crystal	symmetry	system	functional	remark	result
rhombohedral Fe₄CoGa₂	#166	Fe_Ga + Ga_Fe antisite pair, charge: 0	DFT-r2SCAN	-	formation energy of a close antisite pair -0.17 eV
monoclinic SrZnV₂O₇(102̄)	#14	O termination above O and O	DFT-r2SCAN	-	vertical relaxation of surface oxygen (negative towards the centre of the slab) -0.06 angstrom
monoclinic RbZn(HSeO₃)₂Cl	#13	oxygen vacancy, Wyckoff site 4g, x = 0.03, y = 0.22, z = 0.93	DFT-HSE06	-	(+2/+1) double donor level above the valence band 1.79 eV; (+2/+1) double donor level below the conduction band 4.11 eV; (+1/0) donor level above the valence band 2.18 eV; (+1/0) donor level below the conduction band 3.72 eV
Pb0.756Ge0.244Se	Fm-3m	random alloy	DFT-HSE06	The cell didn't keep the structure that is given, since the atoms of one kind of site moved 0.10 Å together, so its values are those of a distorted form	calculated E_gap 1.00 eV
monoclinic GeSiSe₃	#12	nitrogen on the selenium site, lattice site 4i, frac. coords [0.15, 0, 0.59]	r2SCAN+rVV10 with HSE06 band edges	-	(0/-1) acceptor level above the valence band 0.11 eV; (0/-1) acceptor level below the conduction band 1.43 eV
NaCu(SO4)F	C2/c	(110) surface, ending in O over Na	DFT-r2SCAN	-	calculated electronic band gap of the surface 1.29 eV
monoclinic Hf₂Ti₂C₃	#12	-	DFT-r2SCAN	-	Fermi-level DOS including spin-orbit effects 0.34 per eV per atom; cohesive energy with SOC 7.27 eV per atom
alpha-Al2O3	R-3c	vacancy of O next to interstitial H	PBE0	-	(-1/-3) transition level above the valence band 8.19 eV
orthorhombic Si₂N₂O	#36	potassium hopping between interstitial positions, orthorhombic, 1+ charge state	DFT-HSE06	-	ΔEm ([0 0 1] direction) 0.90 eV
tetragonal LaIrPtAl₂(101)	#129	La termination above IrAl	DFT-r2SCAN	-	vertical relaxation of surface lanthanum (negative towards the centre of the slab) -0.18 angstrom
orthorhombic FeGaO₃(100)	-	3 O termination above Fe₂Ga₂O₃, from the bulk band edges	DFT-HSE06	-	ionization potential 7.93 eV
cubic ordered Mg₀.₂₅Zn₀.₇₅Se	#215	lithium on the magnesium site	r2SCAN with HSE06 band edges	further charges may be stable	zero-phonon transition energy for electron capture by the q = 0 defect 2.20 eV; structural relaxation energy after a defect of charge 0 captures an electron 0.44 eV; average vibrational quantum for electron capture by a centre of charge 0 25 meV; lower-bound estimate of the Huang–Rhys parameter S for electron trapping in charge state 0 17.4; classical electron capture barrier ΔEb (initial charge 0) 1.76 eV; PL peak position for radiative electron capture by the 0 charge state 1.76 eV
trigonal SmH₃(101̄0)	-	H termination above SmH₂	DFT-r2SCAN	-	vertical relaxation of surface hydrogen (negative towards the centre of the slab) -0.33 angstrom
orthorhombic Y₂Ni₂In(110)	#65	Y termination above Ni	DFT-r2SCAN	-	surface energy per unit area 1.49 J m⁻²
orthorhombic SrBi₂Ta₂O₉	#36	-	r2SCAN+rVV10	-	energy per unit area required to peel a layer from the bulk 34.4 meV Å⁻²; E_exf 37 meV/atom; E_exf (unrelaxed layer) 44.6 meV Å⁻²; monolayer IP 5.05 eV
monoclinic ordered AgGaTe₁.₅Se₀.₅(111̄)	#5	AgTe termination above GaTe, from the bulk band edges	r2SCAN+rVV10	-	E_vac − E_CBM 4.41 eV
hexagonal LiMg₄Os₂H₁₃	#194	lithium vacancy, host decomposition products as atomic reservoirs	r2SCAN with HSE06 band edges	further charges may be stable	defect formation energy E^f for a mid-gap Fermi level 1.56 eV
triclinic SrWON₂	#1	strontium vacancy, Wyckoff site 1a, x = 0.49, y = 0.53, z = 0.48	r2SCAN with HSE06 band edges	-	(+4/+2) transition level below the conduction band 0.79 eV
trigonal MgBr₂(011̄3)	#164	Br termination above Mg	r2SCAN+rVV10	-	surface energy per unit area 0.24 J m⁻²
cubic LiMg₂Ga	#225	single gold impurity atom	DFT-r2SCAN	it replaces Ga; with a chemical potential of -0.6 eV for the replaced atom	heat of solution ΔH_sol from the pure element -2.07 eV
orthorhombic TlTaS₃	#62	tantalum self-interstitial, at the defect's most favorable μ limit	r2SCAN with HSE06 band edges	further charges may be stable	defect formation energy E^f for a mid-gap Fermi level 0.07 eV
tetragonal Ti₂Pt₂GaSb(001)	#122	half a plane of Pt termination above Ti₂GaSb, from the bulk band edges	DFT-HSE06	-	ionization potential 4.86 eV
monoclinic C₁₅H₁₀CdO₆	#13	hydrogen vacancy, Wyckoff site 4g, x = 0.47, y = 0.07, z = 0.1	r2SCAN+rVV10 with HSE06 band edges	-	(+1/0) donor level above the valence band 0.18 eV; (+1/0) donor level below the conduction band 3.13 eV
pectolite (NaCa₂Si₃O₈(OH))	-	calcium vacancy, lattice site 2i, frac. coords [0.36, 0.42, 0.15]	DFT-HSE06	-	(-1/-2) double acceptor level above the valence band 1.86 eV; (-1/-2) double acceptor level below the conduction band 4.90 eV